r2SCAN+rVV10 gives the etch step (*O)2SiF2 + HF(g) → (*O)SiF3 + *OH (HF breaking the Si-O back bond; once the site has reacted with 1 HF) on non-crystalline SiO2 with free OH at an areal density of 1.4 nm⁻² (site: Si, initial bonds: F 1.58 Å, F 1.58 Å, O 1.59 Å, O 1.60 Å, bond broken: 1.60 Å, cell area: 1.45 nm²) (remark: one patch of a glass that a learned potential made; one site of one small amorphous model; the surface is metastable, as it has a lower form) a HOMO level of the slab before the etch step (E_vac = 0) of -8.13 eV, a slab conduction band minimum (CBM) including surface states, relative to vacuum, before reaction of -2.26 eV and a change in outward dipole moment per cell from the initial surface to the transition state of 0.06 e Å.
r2SCAN+rVV10 predicts that the etch step (*Ge)2GeF2 + HF(g) → (*Ge)GeF3 + *GeH (HF breaking the Ge-Ge back bond; once the site has reacted with 1 F2) on (2×1)-reconstructed Ge(100) surface with each dimer atom capped by a single F (simulation box with 1.28 nm² in-plane area) (remark: its k-points omit Γ, so the gap may be too wide) has a HOMO level of the slab before the etch step (E_vac = 0) of -7.32 eV and a slab conduction band minimum (CBM) including surface states, relative to vacuum, before reaction of -5.97 eV.
r2SCAN+rVV10 predicts that the etch step (*Si)2(*SiH)Ge(OH) + H2O(g) + H2O(g) → (*Si)(*SiH)Ge(OH)2 + *SiH + H2O(g) (H2O breaking the Ge-Si back bond, with a second H2O as the proton's relay) on (100)-oriented Si0.5Ge0.5 with a 2×1 surface whose dimer atoms each carry one H (attack on the 2.41 Å bond of the Ge with pre-reaction bonds to O (1.81 Å) and Si (2.40, 2.41, 2.46 Å), in a cell of 1.22 nm²) (remark: its k-points omit Γ, so the gap may be too wide; one random arrangement of the alloy) has a HOMO level of the slab before the etch step (E_vac = 0) of -5.11 eV, a slab conduction band minimum (CBM) including surface states, relative to vacuum, before reaction of -3.45 eV and an E_HOMO − E_vac of the slab (after the step, any gaseous product desorbed) of -5.10 eV.
HSE06//r2SCAN+rVV10 predicts that HCl-dosed hydroxylated m-ZrO2(-111), 4.5 bridging OH/nm² before dosing and 6.0 HCl/nm² adsorbed (periodic surface cell, 1.33 nm² in area) (remark: a rebuilt layer, which a real surface needn't reach) has a valence band maximum of the slab relative to vacuum of -8.38 eV and a LUMO energy of the slab with respect to the vacuum level of -3.52 eV.
r2SCAN+rVV10 predicts that the etch step (*N)SnF3 + H2O(g) → *NH + SnF3(OH)(g) (H2O breaking the last Sn-N back bond; once the site has reacted with 2 HF; Sn in place of the reacting Si atom; the site also has a dative bond to *NH; the site also has a dative bond to *NH2) on (0001) surface of β-Si3N4 terminated by NH2 (6.0 nm⁻²) and NH (6.0 nm⁻²) (simulation box with 1.50 nm² in-plane area) has a HOMO level of the slab before the etch step (E_vac = 0) of -5.31 eV, a slab conduction band minimum (CBM) including surface states, relative to vacuum, before reaction of -1.22 eV, an E_HOMO − E_vac of the slab (after the step, any gaseous product desorbed) of -4.43 eV and an E_LUMO of the reacted slab (E_vac = 0, any gas product removed) of -0.61 eV.
r2SCAN+rVV10 gives the clean monoclinic HfO2(-111) surface (periodic surface cell, 1.31 nm² in area) a valence band maximum of the slab relative to vacuum of -6.84 eV and a LUMO energy of the slab with respect to the vacuum level of -2.36 eV.
r2SCAN+rVV10 predicts that initially bare Si(100), with buckled dimers (p(2×2)), after adsorbing 3.4 H per nm² (1.18 nm² cell) (remark: this method missed its lab check on level shifts) has a valence band maximum of the slab relative to vacuum of -5.16 eV and a LUMO energy of the slab with respect to the vacuum level of -4.43 eV.
r2SCAN+rVV10 predicts that the etch step *AlCl + HCl(g) → *AlCl-Cl + H (on 1 N) (HCl splitting its H-Cl bond; once the site has reacted with 1 HCl) on bare AlN(10-10) (0.93 nm² cell) has a HOMO level of the slab before the etch step (E_vac = 0) of -6.24 eV and a slab conduction band minimum (CBM) including surface states, relative to vacuum, before reaction of -3.24 eV.
r2SCAN+rVV10 gives the etch step (*C)SiH3 + H(g) → *CH + SiH3(g) (H• breaking the last Si-C back bond, from the C side; once the site has reacted with 2 H2) on 4H-SiC(0001):H (1 H per top Si) (simulation box with 0.98 nm² in-plane area) (remark: may include the relief of strain in an etched pit; on the hexagonally stacked one of this polytype's two terraces) an E_HOMO − E_vac of the slab (after the step, any gaseous product desorbed) of -6.03 eV, an E_LUMO of the reacted slab (E_vac = 0, any gas product removed) of -3.24 eV and a post-reaction outward dipole of the simulation cell minus that of the pre-reaction surface (any gas-phase product excluded) of 0.01 e Å.
r2SCAN+rVV10 gives α-Al2O3 (0001), hydroxylated to 15.3 bridging OH per nm², with 1.5 HCl adsorbed per nm² (periodic surface cell, 1.37 nm² in area) a valence band maximum of the slab relative to vacuum of -7.26 eV and a LUMO energy of the slab with respect to the vacuum level of -2.03 eV.
r2SCAN+rVV10 gives the etch step PF3(g) → F (on 2 Zn) + PF2 (on 1 O and 1 Zn) (PF3 breaking its P-F bond) on clean (10-10) face of ZnO in the wurtzite structure (simulation box with 1.34 nm² in-plane area) a HOMO level of the slab before the etch step (E_vac = 0) of -5.91 eV, a slab conduction band minimum (CBM) including surface states, relative to vacuum, before reaction of -4.68 eV and a dipole change Δμ per cell along the outward surface normal (adsorbed-product state minus starting surface) of -0.18 e Å.